When B(ads) on IrAl(110), Al/Ir-terminated is calculated with rev-vdW-DF2, the nearest surface Ir distance from adsorbate B is 1.96 Å and the nearest surface Al distance from adsorbate B is 2.51 Å.